* monoclinic La2Sc2N3F3 [Pm, no. 6]: r2SCAN meta-GGA density 5.097 g/cm³, average nearest-neighbor distance ⟨d_NN⟩ 2.211 Å, lattice parameter a 5.900 Å, unit cell dimension b 3.647 Å, cell parameter along the c axis 7.083 Å, β angle of the conventional unit cell 93.77 deg
* orthorhombic TaNbN2 [Imm2, no. 44]: DFT (PBE) density 11.46 g/cm³, average nearest-neighbor distance ⟨d_NN⟩ 2.235 Å
* Ni3In5Sn3Sb [Amm2]: DFT (PBEsol) density 7.770 g/cm³, average nearest-neighbor distance ⟨d_NN⟩ 2.660 Å, lattice parameter a 4.438 Å, unit cell dimension b 8.988 Å, cell parameter along the c axis 13.16 Å, average distance from the Ni site to its 8 nearest neighbors 2.698 Å
* rhombohedral LaTaO2S2 [R-3m, no. 166]: DFT (PBEsol) density 7.383 g/cm³, average nearest-neighbor distance ⟨d_NN⟩ 2.282 Å, lattice parameter a 4.450 Å, cell parameter along the c axis 16.37 Å, average distance from the La site to its 8 nearest neighbors 2.748 Å
* rock-salt LaSb [Fm-3m], -2% biaxial strain in the (001) plane: DFT (PBE) density 6.398 g/cm³, average nearest-neighbor distance ⟨d_NN⟩ 3.207 Å, shortest Sb nearest-neighbour distance 3.207 Å, longest Sb–X distance (X = first-shell neighbor) 3.288 Å, relative change in the (001) interplanar spacing 0.475 %
* trigonal Hf2ZrS6 [P-3m1, no. 164]: DFT (PBE) density 5.857 g/cm³, average nearest-neighbor distance ⟨d_NN⟩ 2.684 Å, lattice parameter a 4.420 Å, cell parameter along the c axis 10.73 Å, average distance from the S site to its 4 nearest neighbors 2.699 Å
* Sc3Ga2N5 [I4/mmm]: DFT (PBEsol) density 5.386 g/cm³, average nearest-neighbor distance ⟨d_NN⟩ 2.165 Å, lattice parameter a 3.112 Å, cell parameter along the c axis 21.93 Å, average distance from the Ga site to its 6 nearest neighbors 2.192 Å
* rhombohedral PbB2SnO6 [R-3, no. 148]: DFT (PBEsol) density 6.093 g/cm³, average nearest-neighbor distance ⟨d_NN⟩ 1.567 Å, lattice parameter a 4.979 Å, cell parameter along the c axis 16.89 Å, average distance from the Sn site to its 6 nearest neighbors 2.063 Å